Formula & Symmetry & Method & Result \\
\hline
tetragonal ZnTa$_4$Si & No. 124 & r2SCAN & Drude plasma frequency 3.49 eV; root-mean-square Fermi velocity 3.71 ×10⁵ m/s; ρλ 15.6 ×10⁻¹⁶ Ω m²; lowest free-carrier plasma energy 3.07 eV; ħω_p (max) 4.19 eV; resistivity–mean free path product along the best axis 11.1 ×10⁻¹⁶ Ω m² \\
tetragonal Ag$_3$MgSr$_2$Ge$_4$ & No. 115 & r2SCAN & Drude plasma frequency 4.35 eV; root-mean-square Fermi velocity 6.61 ×10⁵ m/s; ρλ 17.9 ×10⁻¹⁶ Ω m²; lowest free-carrier plasma energy 3.11 eV; ħω_p (max) 4.86 eV; resistivity–mean free path product along the best axis 14.4 ×10⁻¹⁶ Ω m² \\
Ta4AlC3 & P63/mmc & r2SCAN & Drude plasma frequency 3.55 eV; root-mean-square Fermi velocity 5.00 ×10⁵ m/s; ρλ 20.5 ×10⁻¹⁶ Ω m²; lowest free-carrier plasma energy 2.22 eV; ħω_p (max) 4.05 eV; resistivity–mean free path product along the best axis 15.9 ×10⁻¹⁶ Ω m² \\
rhombohedral CuPd$_4$Sc$_3$ & No. 166 & r2SCAN & Drude plasma frequency 5.22 eV; root-mean-square Fermi velocity 5.37 ×10⁵ m/s; ρλ 10.5 ×10⁻¹⁶ Ω m²; lowest free-carrier plasma energy 5.12 eV; ħω_p (max) 5.41 eV; resistivity–mean free path product along the best axis 9.88 ×10⁻¹⁶ Ω m² \\
monoclinic In$_3$Rh$_2$Zr$_2$ & No. 12 & r2SCAN & Drude plasma frequency 3.18 eV; root-mean-square Fermi velocity 3.87 ×10⁵ m/s; ρλ 20.9 ×10⁻¹⁶ Ω m²; lowest free-carrier plasma energy 2.32 eV; ħω_p (max) 3.60 eV; resistivity–mean free path product along the best axis 16.4 ×10⁻¹⁶ Ω m² \\
rhombohedral Sc$_3$MnK$_4$Te$_8$ & No. 166 & r2SCAN+rVV10 & Drude plasma frequency 0.92 eV; root-mean-square Fermi velocity 2.37 ×10⁵ m/s; ρλ 150 ×10⁻¹⁶ Ω m²; lowest free-carrier plasma energy 0.24 eV; ħω_p (max) 1.12 eV; resistivity–mean free path product along the best axis 103 ×10⁻¹⁶ Ω m² \\
monoclinic Fe$_2$TaB$_2$ & No. 11 & r2SCAN & Drude plasma frequency 2.76 eV; root-mean-square Fermi velocity 2.50 ×10⁵ m/s; ρλ 18.0 ×10⁻¹⁶ Ω m²; lowest free-carrier plasma energy 2.31 eV; ħω_p (max) 3.24 eV; resistivity–mean free path product along the best axis 13.7 ×10⁻¹⁶ Ω m² \\
BaIrGa3 & Pm-3m & r2SCAN & Drude plasma frequency 2.36 eV; root-mean-square Fermi velocity 4.19 ×10⁵ m/s; ρλ 40.0 ×10⁻¹⁶ Ω m² \\
SrAgSnTe3 & P21/m & r2SCAN+rVV10 & Drude plasma frequency 1.64 eV; root-mean-square Fermi velocity 2.54 ×10⁵ m/s; ρλ 51.8 ×10⁻¹⁶ Ω m²; lowest free-carrier plasma energy 1.10 eV; ħω_p (max) 2.21 eV; resistivity–mean free path product along the best axis 29.3 ×10⁻¹⁶ Ω m² \\
tetragonal MgLaSi$_2$ & No. 141 & r2SCAN & Drude plasma frequency 3.09 eV; root-mean-square Fermi velocity 6.19 ×10⁵ m/s; ρλ 33.8 ×10⁻¹⁶ Ω m²; lowest free-carrier plasma energy 2.10 eV; ħω_p (max) 3.48 eV; resistivity–mean free path product along the best axis 28.0 ×10⁻¹⁶ Ω m² \\
hexagonal RhYSb & No. 189 & r2SCAN & Drude plasma frequency 2.35 eV; root-mean-square Fermi velocity 2.78 ×10⁵ m/s; ρλ 28.9 ×10⁻¹⁶ Ω m²; lowest free-carrier plasma energy 1.98 eV; ħω_p (max) 2.95 eV; resistivity–mean free path product along the best axis 20.3 ×10⁻¹⁶ Ω m² \\
monoclinic RhSe$_4$ & No. 14 & r2SCAN+rVV10 & Drude plasma frequency 2.21 eV; root-mean-square Fermi velocity 2.89 ×10⁵ m/s; ρλ 31.8 ×10⁻¹⁶ Ω m²; lowest free-carrier plasma energy 0.89 eV; ħω_p (max) 2.98 eV; resistivity–mean free path product along the best axis 18.9 ×10⁻¹⁶ Ω m² \\
Ag6CoF12 & P-1 & r2SCAN+U & Drude plasma frequency 0.54 eV; root-mean-square Fermi velocity 0.66 ×10⁵ m/s; ρλ 118 ×10⁻¹⁶ Ω m²; lowest free-carrier plasma energy 0.44 eV; ħω_p (max) 0.61 eV; resistivity–mean free path product along the best axis 96.8 ×10⁻¹⁶ Ω m² \\
monoclinic Mn$_4$Ti$_2$Ge$_3$C$_3$ & No. 15 & r2SCAN & Drude plasma frequency 2.05 eV; root-mean-square Fermi velocity 2.73 ×10⁵ m/s; ρλ 34.4 ×10⁻¹⁶ Ω m²; lowest free-carrier plasma energy 1.96 eV; ħω_p (max) 2.17 eV; resistivity–mean free path product along the best axis 30.5 ×10⁻¹⁶ Ω m² \\
tetragonal GaPd$_6$V & No. 123 & r2SCAN & Drude plasma frequency 3.33 eV; root-mean-square Fermi velocity 3.21 ×10⁵ m/s; ρλ 16.1 ×10⁻¹⁶ Ω m²; lowest free-carrier plasma energy 2.13 eV; ħω_p (max) 3.78 eV; resistivity–mean free path product along the best axis 13.0 ×10⁻¹⁶ Ω m² \\
monoclinic Rh$_2$Ni$_6$Fe & No. 12 & r2SCAN & Drude plasma frequency 4.75 eV; root-mean-square Fermi velocity 3.38 ×10⁵ m/s; ρλ 9.89 ×10⁻¹⁶ Ω m²; lowest free-carrier plasma energy 4.41 eV; ħω_p (max) 4.93 eV; resistivity–mean free path product along the best axis 9.54 ×10⁻¹⁶ Ω m² \\